Rh2O3(II)-type indium sesquioxide, N_{O} center, site 8d at 0.15 0.39 0.4 by r2SCAN with HSE06 band edges => no. of unpaired e⁻ (charge 0) 1, no. of unpaired e⁻ (charge -1) 0.00
ScInB₂O₆ (space group R3̄), V_{In} center by r2SCAN with HSE06 band edges (remark: further charges may be stable) => no. of unpaired e⁻ (charge +1) 2, no. of unpaired e⁻ (charge -2) 1, no. of unpaired e⁻ (charge -3) 0.00
Zr₆SrO₂F₂₂ (space group P6₃mc), Nb_{Zr} center, site 6c at 0.17 0.83 0.38 by r2SCAN with HSE06 band edges (remark: The perfect crystal gains by a distortion that a defect or a carrier set off in another calculation, so it is probably unstable at 0 K, and these numbers are for the undistorted form) => no. of unpaired e⁻ (charge -1) 2
NbAu₃Te₄ (space group P4̄3m), Ba_{Au} center by r2SCAN+rVV10 with HSE06 band edges (remark: further charges may be stable) => no. of unpaired e⁻ (charge -1) 2
ordered Sc₀.₁₂₅Ga₀.₈₇₅N (space group Cm), Ga_{N} center, site 2a at 0.69 0 0.0 by r2SCAN with HSE06 band edges (remark: further charges may be stable) => no. of unpaired e⁻ (charge +2) 2
AgCu2TaSe4 (space group P-42m), Mg on Cu's site by r2SCAN+rVV10 with HSE06 band edges => no. of unpaired e⁻ (charge -1) 2
Be₂MgTe₃ (space group Cc), Beᵢ center by r2SCAN+rVV10 with HSE06 band edges => no. of unpaired e⁻ (charge +2) 0.00, no. of unpaired e⁻ (charge +1) 1, no. of unpaired e⁻ (charge 0) 0.00, no. of unpaired e⁻ (charge -1) 1, no. of unpaired e⁻ (charge -2) 0.00
MgZnO2 (space group Pmc21), interstitial Zn by r2SCAN with HSE06 band edges (remark: further charges may be stable) => no. of unpaired e⁻ (charge +2) 0.00, no. of unpaired e⁻ (charge +1) 1, no. of unpaired e⁻ (charge 0) 0.00
tetragonal YNbO4 (space group I41/a), W on Nb's site by r2SCAN with HSE06 band edges => no. of unpaired e⁻ (charge -1) 2
orthorhombic perovskite yttrium orthoscandate, Oᵢ center by r2SCAN with HSE06 band edges => no. of unpaired e⁻ (charge +2) 2
ordered Ba₁.₅Sr₀.₅ZnWO₆ (space group R3m), V_{W} center, site 3a at 0 0 0.87 by r2SCAN with HSE06 band edges => no. of unpaired e⁻ (charge 0) 2
Te2SeO7 (space group Pmn21), interstitial Cu by r2SCAN+rVV10 with HSE06 band edges (remark: further charges may be stable) => no. of unpaired e⁻ (charge +3) 0.00
WMg₃O₆ (space group R3̄), V_{W} center, site 3b at 0 0 0.5 by r2SCAN with HSE06 band edges => no. of unpaired e⁻ (charge +2) 2, no. of unpaired e⁻ (charge 0) 2
cotunnite hafnium dioxide (space group Pnma), C_{O} center, site 4c at 0.48 0.25 0.84 by r2SCAN with HSE06 band edges => no. of unpaired e⁻ (charge 0) 0.00
niocalite NbCa₇Si₄O₁₇F, O_{F} center by r2SCAN with HSE06 band edges => no. of unpaired e⁻ (charge +1) 0.00, no. of unpaired e⁻ (charge 0) 1, no. of unpaired e⁻ (charge -1) 0.00
fergusonite terbium orthotantalate, Co_{Ta} center by r2SCAN with HSE06 band edges => no. of unpaired e⁻ (charge +2) 4
VCu₃Te₃S (space group R3m), Mg_{Cu} center by r2SCAN with HSE06 band edges (remark: further charges may be stable) => no. of unpaired e⁻ (charge -1) 2
marcasite iron ditelluride, N_{Te} center by r2SCAN with HSE06 band edges => no. of unpaired e⁻ (charge -1) 2
Sr₂NO₆H₃ (space group P6̄2m), Srᵢ center by r2SCAN with HSE06 band edges (remark: further charges may be stable) => no. of unpaired e⁻ (charge 0) 2
Sr3TeS2 (space group Immm), interstitial Te by r2SCAN+rVV10 with HSE06 band edges => no. of unpaired e⁻ (charge -2) 0.00
NaCl-type barium sulphide, N_{S} center by r2SCAN+rVV10 with HSE06 band edges (remark: further charges may be stable) => no. of unpaired e⁻ (charge +3) 2
tetragonal rutile stannic oxide, V_{Sn} center by r2SCAN with HSE06 band edges => no. of unpaired e⁻ (charge +4) 2
palladium(II) selenate (PdSeO₄) (space group C2/c), Oᵢ center by r2SCAN with HSE06 band edges => no. of unpaired e⁻ (charge 0) 2
calcium metavanadate (CaV₂O₆) (space group C2/m), v_{O} center, site 4i at 0.09 0 0.73 by r2SCAN with HSE06 band edges (remark: further charges may be stable) => no. of unpaired e⁻ (charge 0) 2
Na3BP2 (space group P21/c), interstitial B by r2SCAN with HSE06 band edges (remark: further charges may be stable) => no. of unpaired e⁻ (charge +2) 1, no. of unpaired e⁻ (charge -3) 0.00
AlYTeO₆ (space group P3̄1c), V_{Te} center by r2SCAN with HSE06 band edges => no. of unpaired e⁻ (charge +4) 0.00, no. of unpaired e⁻ (charge +3) 1, no. of unpaired e⁻ (charge +2) 2
gallium orthoniobate (GaNbO₄) (space group C2/m), V_{O} center, site 4i at 0.14 0 0.02 by r2SCAN with HSE06 band edges => no. of unpaired e⁻ (charge -2) 2
hexagonal antiperovskite Ba₃SbN, V_{Ba} center by r2SCAN+rVV10 with HSE06 band edges => no. of unpaired e⁻ (charge +2) 2
zinc antimonate (ZnSb₂O₆) (space group P4₂/mnm), N_{O} center, site 4f at 0.31 0.31 0 by r2SCAN with HSE06 band edges => no. of unpaired e⁻ (charge +1) 2
SrZrP₂O₈ (space group P1̄), Srᵢ center by r2SCAN with HSE06 band edges (remark: further charges may be stable) => no. of unpaired e⁻ (charge 0) 2
ordered LiTa₀.₂₅Nb₀.₇₅O₃ (space group R3), V_{Nb} center, site 3a at 0 0 0.86 by r2SCAN with HSE06 band edges => no. of unpaired e⁻ (charge -1) 2
GaYBa₂Te₅ (space group Cmc2₁), V_{Y} center by r2SCAN+rVV10 with HSE06 band edges => no. of unpaired e⁻ (charge +1) 0.00, no. of unpaired e⁻ (charge -2) 1, no. of unpaired e⁻ (charge -3) 0.00